First-principles data

[HSE06] SrLaGa4 (space group I-4m2) (remark: doubtful: it includes the strain energy of another functional's geometry): enthalpy of formation = -0.6 eV atom⁻¹
[r2SCAN] Al2 As1 Sb1 (space group #160): isotropic aggregate VS = 3.066 km/s, Debye temperature from elastic wave velocities = 341.7 K